{"compound": "Co4WTa", "space_group": "P-3m1", "method": "SevenNet-l3i5 (machine-learned potential)", "elastic constant C44 [GPa]": 69.19, "Poisson's ratio (Hill average)": 0.348, "longitudinal speed of sound in a polycrystal [km/s]": 5.264, "transverse speed of sound in a polycrystal [km/s]": 2.544, "elastic Debye temperature [K]": 368.0}